1. TiMn2B4 (Immm): LDA magnetization M 0.5 Bohr magnetons per atom
2. cubic LaGaO3 (lanthanum gallate) (Pm-3m, #221): r2SCAN+D3(BJ) calculated band-gap energy 3.9 eV; vs experimental value: LaGaO3 (orthorhombic perovskite, Pnma): band gap 4.4 eV
3. GaAlB2As4 (Imm2): PET-OMat-S (machine-learned potential) vL (polycrystal) 5.776 km s⁻¹, polycrystalline shear wave velocity 3.374 km s⁻¹, Debye temperature from elastic constants 419.1 K
4. monoclinic HfIn2Br2I4 (C2/m, #12): HSE06 shortest bond length from Hf to its first coordination sphere 2.563 Å, longest Hf bond length in the first coordination shell 2.856 Å
5. C15 Cr2Ti: r²SCAN calculated band-gap energy 0.0 eV
6. cubic ReV (Pm-3m, #221): SOGGA density of states within about 0.2 eV of the Fermi energy 0.474 states/eV per atom, ⟨vF⟩ 5.180 10⁵ m/s, structural energy difference relative to the Imma form -32.62 meV/atom
7. tetragonal SnZrLaKO6 (P-42c, #112): MACE-MPA-0+D3(BJ) (machine-learned potential) average volume per atom 14 Å³/atom
8. orthorhombic BiAu2Sr2 (Cmmm, #65): HSEsol calculated band-gap energy 0.0 eV
9. MgVO3 (Cmcm): vdW-DF2 max. atomic spin moment ms 0.964 Bohr magnetons
10. AgBi2S3F (P21/m): B3PW91 threshold energy for strong absorption (10 per micrometer) 2.705 eV, optical reflectance for 589 nm light 34.94 %, refractive index at a wavelength of 589 nm 3.891, imaginary refractive index (589 nm) 0.018, refractive index at a wavelength of 193 nm 1.745, imaginary refractive index (193 nm) 2.455
11. rhombohedral V2Hf2C3N (R-3m, #166): PET-MAD-S 1.6 (machine-learned potential) bulk modulus B0 234 GPa
12. tetragonal AgH4WNSe4 (I-4, #82): r2SCAN+D3(BJ) calculated band-gap energy 1.4 eV
13. trigonal ordered Ga0.625Al0.375Se0.875S0.125 (P3m1, #156): rev-vdW-DF2 electron effective mass m* 0.20 m₀
14. monoclinic TaLi2O3 (C2/m, #12), ordered Immm structure: LDA density of states within about 0.4 eV of the Fermi energy 0.187 states/eV per atom
15. rhombohedral PbSnSi4CGe5 (R3, #146): r²SCAN average volume per atom 21 Å³/atom
16. monoclinic PtCo2 (C2/m, #12), spin-restricted: MS-PBEl density of states within about 0.4 eV of the Fermi energy 1.852 states/eV per atom
17. tetragonal InPt9TiHf (I4/mmm, #139), under 8 GPa: r²SCAN dilatation ΔV/V -3.026 %
18. Y4HfGe3O14 (R-3m): LAK calculated direct gap Eg,dir 4.740 eV
19. triclinic AlY3La4O12 (P-1, #2), biaxial ε∥ = +2.4%, (100) plane: HSEsol calculated direct gap Eg,dir 5.796 eV
20. tetragonal AgMgBa6 (I4/mmm, #139): PET-OMat-S (machine-learned potential) elastic stiffness constant C44 8.33 GPa, Poisson's ratio (Voigt–Reuss–Hill average) 0.216, vL (polycrystal) 2.285 km s⁻¹, polycrystalline shear wave velocity 1.375 km s⁻¹, Debye temperature from elastic constants 121.8 K
21. orthorhombic Cu2MgO3 (Cmmm, #65): PBEsol+DMFT maximum PM-phase persistent d-shell moment 0.748 Bohr magnetons, maximum short-time (τ = 0) d-shell moment 0.905 Bohr magnetons
22. orthorhombic ordered Cd0.2Hg0.8Se0.2Te0.8 (Imm2, #44), biaxial ε∥ = -1%, (001) plane: GGA-PBEsol average volume per atom 33 Å³/atom
23. monoclinic ordered Zr0.5Ti0.5B (P21/c, #14): r²SCAN density of states within about 0.4 eV of the Fermi energy 0.546 states/eV per atom
24. monoclinic MnGeBr4 (C2/m, #12): r2SCAN+rVV10 magnetization M 0.8 Bohr magnetons per atom